1. CHCH(CH)O/Ir(100) adsorption system: r2SCAN+rVV10//rev-vdW-DF2 (remark: the same calculation in rev-vdW-DF2 missed its lab check) formation energy taking CH4(g), H2O(g) and H2(g) as reference states 3.20 eV
2. Al(C2H5) on θ-CuAl2(101), Al/Cu termination: rev-vdW-DF2 (remark: this method missed its lab check) E_f [reference phases: Al(s), CH4(g), H2(g)] 0.90 eV
3. HCOO adsorbed on the Ru(0001) surface precovered with 5.9 × 10^14 Cl atoms/cm², in-plane cell area 1.02 nm²: optB88-vdW//rev-vdW-DF2 (remark: the same calculation in rev-vdW-DF2 missed its lab check on clean surfaces) formation energy taking H2O(g), CH4(g) and H2(g) as reference states 0.67 eV, E_ads − E_ads(clean surface), positive if weaker 0.14 eV
4. atomic Co adsorbed on Co/Si-terminated CoSi(100) precovered with 12.8 Si per nm², 1.17 nm² cell: RPBE//rev-vdW-DF2 (remark: the same calculation in rev-vdW-DF2 missed its lab check on clean surfaces; the surface itself rearranges) formation energy with respect to Co(s) -0.17 eV, E_ads − E_ads(clean surface), positive if weaker -1.13 eV
5. V_Ga near the interface of pseudomorphic Al0.5Ga0.5N on GaN(0001), 1.6 Å into the GaN from interface 2, the N face, (000-1), of GaN against Al0.5Ga0.5N, at a site bonded to 4 N, Fermi level at the VBM of GaN, against α-Ga: DFT-HSE06 (remark: one site in one model; the defect moves or rebonds away from this site; a hybrid's energy for a metal is a doubtful reference; not checked against measurements) E_f (q = +4) 5.34 eV, E_f (q = +2) 6.40 eV
6. Al(CH3)2 adsorbed on Al/Ni-terminated NiAl(110) precovered with 3.2 CH2CHCH2 per nm², 0.94 nm² cell: rev-vdW-DF2 (remark: this method missed its lab check on clean surfaces) E_f [reference phases: Al(s), CH4(g), H2(g)] 0.40 eV, E_ads − E_ads(clean surface), positive if weaker 0.19 eV
7. nitrogen vacancy near the interface of (1-100)-oriented GaN with SiO2, 1.7 Å into the GaN from interface 1, at a site bonded to 4 Ga, Fermi level at the VBM of GaN, against N2 molecules: DFT-HSE06 (remark: one site in one model; the defect moves or rebonds away from this site; its rebonding leaves an atom further out short of a bond; not checked against measurements) E_f (q = +2) -0.59 eV
8. Al(dmap)I adsorbed on Al-terminated Ni2Al3(10-11), dmap: 1-dimethylamino-2-propoxide: RPBE//rev-vdW-DF2 (remark: the same calculation in rev-vdW-DF2 missed its lab check) energy of formation with respect to Al(s), CH4(g), H2O(g), NH3(g), HI(g) and H2(g) 2.69 eV
9. adsorbed N atom on PF3-precovered Rh(111), PF3 precoverage 3.0 × 10¹⁴ cm⁻², in-plane cell area 1.01 nm²: rev-vdW-DF2 (remark: this method missed its lab check on clean surfaces) formation energy (reference species: NH3(g), H2(g)) 0.41 eV, E_ads − E_ads(clean surface), positive if weaker 0.06 eV
10. carbon substituted for silicon near the interface of SiO2 with the (1-100) face of 4H-SiC, 5.8 Å into the amorphous SiO2 from interface 1, at a site bonded to 4 O, Fermi level at the VBM of 4H-SiC, against graphite and Si: HISS (remark: one site in one model; includes a wider rearrangement of the stack; not converged with the cell's size; not checked against measurements) E_f (q = 0) 8.00 eV
11. CCHCHCHC adsorbed on Ru/Si-terminated CsCl-type RuSi(110) precovered with 14.4 Si per nm², in-plane cell area 0.97 nm²: RPBE//rev-vdW-DF2 (remark: the same calculation in rev-vdW-DF2 missed its lab check on clean surfaces; the surface itself rearranges) formation energy (reference species: CH4(g), H2(g)) 6.98 eV, E_ads − E_ads(clean surface), positive if weaker -1.27 eV
12. hydrogen interstitial (H_i) in the vicinity of the monolayer WS2/a-HfO2 interface, 5.6 Å into the amorphous HfO2 from interface 2, bonded to 1 O at charge +1, bonded to 3 Hf at charge -1, Fermi level at the VBM of monolayer WS2, against H2 molecules: r2SCAN+rVV10 (remark: one site in one model; the H stays a proton, with its electrons on the stack's own atoms; not checked against measurements) E_f (q = 0) 2.44 eV
13. interstitial H near the interfaces of the Si(001)/SiO2/ZrO2 stack, 1.0 Å into the amorphous ZrO2 from interface 3, the second interface of SiO2 with ZrO2, bonded to 1 O at charge +1, bonded to 2 Zr at charge -1, Fermi level at the VBM of Si, against H2 molecules: DFT-r2SCAN (remark: one site in one model; not converged with the cell's size; its depth differs with its charge; not checked against measurements) E_f (q = -1) 0.48 eV
14. CH adsorbed on Si-terminated Mo3Si(110) precovered with 17.7 Si per nm², 1.35 nm² cell: optB88-vdW//rev-vdW-DF2 (remark: the same calculation in rev-vdW-DF2 missed its lab check on clean surfaces; the surface itself rearranges; an adsorbed state may be short-lived; the search may have missed a lower arrangement of the layer) formation energy (reference species: CH4(g), H2(g)) 0.93 eV, E_ads − E_ads(clean surface), positive if weaker -0.38 eV
15. interstitial Na near the interface of HfO2/SiO2 on Si(001) (model 2), 2.8 Å into the amorphous SiO2 from interface 3, the second interface of SiO2 with HfO2, bonded to 2 O at charge +1, Fermi level at the VBM of Si, against bcc Na: DFT-HSE06 (remark: one site in one model; a hybrid's energy for a metal is a doubtful reference; not checked against measurements) E_f (q = +1) -2.22 eV
16. CH3C(O)CHC(CH2)O adsorbed on Si-terminated PtSi(011) (axes b < a < c) carrying 15.8 preadsorbed Si per nm², in-plane cell area 1.58 nm²: RPBE//rev-vdW-DF2 (remark: the same calculation in rev-vdW-DF2 missed its lab check on clean surfaces; the surface itself rearranges; the layer rearranges into a higher form than its reference, and a lower one may exist; the search may have missed a lower arrangement of the layer) formation energy taking CH4(g), H2O(g) and H2(g) as reference states 5.81 eV, E_ads − E_ads(clean surface), positive if weaker 0.25 eV